DFT results

LC-ωPBE-D3(BJ)/SMD//B3LYP-D4 run on Si–Si bond rupture in aqueous medium with OH⁻ as the etching species (silicon represented by the cluster Si(SiH3)F2–SiH3), 1 further explicit water, etchant at 1 mol/L, associative path (remark: this method missed its lab check; with so few waters the barrier may be far off) finished: Gibbs free energy barrier at 25 °C (largest rise from the reactants or any preceding minimum) = 55.8 kJ mol⁻¹, log10 k (Eyring, per bond, k in s⁻¹, 25 °C, 1 M etchant) = 3.0
r²SCAN run on non-crystalline In–Ga–Zn oxide with [In]:[Ga]:[Zn] = 5:1:3, interstitial H (charge -1) (remark: not checked against measurements; a learned potential made the glass; with the core hole its sign may differ; some sites include a lasting rearrangement of the glass; most sites probably have a lower form) finished: O 1s initial-state core-level shift, 1σ across 24 sites, per-site mean over O within 4 Å of the defect, relative to the same atoms without the defect = 0.09 eV
r2SCAN on r2SCAN+rVV10 geometries run on clean NiSi(010) (Pnma setting, b the shortest axis), C atom (bonded to O and Co, and to Ni of the surface; one of 2 alike) of intact adsorbed dicobalt hexacarbonyl tert-butylacetylene, adsorbed at a surface density of 0.44 × 10¹⁴ per cm² (remark: the thin slab distorts; the surface is metastable, as it has a lower form; partly dissociated, with a bond stretched by over 18%; a bond of the surface opens) finished: ground-state QTAIM charge of C = 0.76 e, Bader charge on C in the core-hole state, including the charge of the hole = 0.06 e, adsorbate Bader electron gain in the core-hole state (overstates charge transfer) = 0.95, CLS_max − CLS_min for C 1s over like atoms (initial state) = 0.30 eV
HSE06 on r2SCAN geometries run on amorphous In-Ga-Zn oxide (In:Ga:Zn = 1:2:1), In atom (bonded to 5 O; 3.64 Å from the defect) at an O vacancy holding two H (charge +2; as one H on metal and a hydroxyl; the missing O was bonded to 2 Ga and 1 Zn; nearest metals Ga at 1.6 Å, Zn at 2.7 Å, Ga at 2.8 Å, Ga at 2.8 Å and Ga at 3.1 Å) (remark: such values missed their lab check, which had only other elements; a learned potential made the glass) finished: nuclear quadrupole interaction constant C_Q(¹¹⁵In) = 144 MHz
PBE0-D3(BJ)//ωB97X-D3(BJ) run on reaction of SiBr4 with CH3CH(CH3)OH to form SiBr3OCH(CH3)2 and HBr in the gas phase finished: ΔH of reaction at 298 K = -31.7 kJ mol⁻¹
PBEsol run on lone Sn ad-atom on Ru(10-10) finished: nearest Ru neighbor distance in the transition-state geometry of the most favorable hop = 2.56 angstrom, perpendicular height at the transition state for the most favourable hop, referenced to the clean surface's highest atom = 1.74 angstrom, Bader charge at the saddle point for the most favorable hop = 0.31 e, abs(m_s) of the adatom from Hirshfeld partitioning, saddle point of the lowest-barrier hop = 0.00 Bohr magnetons
RPBE//rev-vdW-DF2 run on TiF4 on Al-precovered (17.1 nm⁻²), Al-terminated Al3Ti(110), slab cell with a surface area of 1.4 nm² (remark: the same calculation in rev-vdW-DF2 missed its lab check on clean surfaces) finished: binding energy to the surface (negative if bound) = 0.07 eV
r²SCAN run on monoclinic hafnium(IV) oxide, W interstitial (W_i), spin magnetic moments of 1 and 0 μB in charge states +1 and 0, respectively (remark: the spin is unsure; the host also self-traps holes; such energies were too low in their lab check) finished: photon energy of vertical emission on hole capture at charge 0, if radiative = 2.79 eV, E_opt (vertical), hole photoionization to the valence band from charge +1 = 4.41 eV